r2SCAN+rVV10 run on ErPuI6 [R-3] finished: n-type DOS effective mass = 14 m0, 300 K effective density of conduction-band states N_C = 1.4e+21 cm^-3, energy separation to the next conduction band of the same spin = 0.01 eV, hole DOS effective mass = 17 m0, N_V (300 K) = 1.7e+21 cm^-3, separation of the two highest valence bands in the VBM spin channel = 0.12 eV
r2SCAN+rVV10 run on Rb2La2TiS6 [C2/m, monoclinic] finished: cell volume per atom = 29.5 Å³ per atom
r2SCAN+rVV10 run on Ba2RhPtBi4 [Amm2] finished: cell volume per atom = 30.0 Å³ per atom
DFT-HSE06 run on Cs2AgCuBr4Cl2 [I4/mmm, tetragonal] finished: theoretical band gap = 0.35 eV